{"formula": "Ag3Cl4K", "sg": "Pm-3m", "xc": "DFT (PBE)", "theoretical energy band gap [eV]": 1.15}
{"formula": "yttrium phosphide", "sg": "Fm-3m", "xc": "AM05", "remark": "without LO-TO splitting", "highest-frequency Γ mode without LO–TO splitting [1/cm]": 257}